Compound & System & Functional & Remark & ΔE$_{a}$ vs Mo self-diffusion, vacancy hop (barrier difference − binding) [eV] \\
\hline
P substituting for Mo in amorphous Mo$_{2}$C & mean over sites & PBEsol on r2SCAN geometries & not checked against measurements; a learned potential made the glass; some hops end in hardly any well; some hops differ from the host atom's; sites were chosen for an easy hop of the host's atom & 0.71 \\